surface reaction AlI3(ads) + NiCl2(ads) → AlClI3(ads) + NiCl(ads) on Al-terminated Ni2Al3(10-11) | rev-vdW-DF2 (remark: further bonds break past the saddle) | r(Ni···Cl) of the scissile bond in the transition structure: 3.24 angstrom | forming Al-Cl bond distance at the TS: 2.21 angstrom | magnitude of the imaginary frequency at the transition state in the rigid-slab approximation: 40 1/cm | net adsorbate charge at the transition state from Bader analysis: -3.85 e | zero-point energy correction to the forward activation energy: -0.01 eV